Computed values

* γ-glycine (C<sub>2</sub>H<sub>5</sub>O<sub>2</sub>N): HSE06 with spin-orbit coupling Rashba-like share of the spin pattern at the bottom of the conduction band (HSE06 hybrid functional) 0.00 %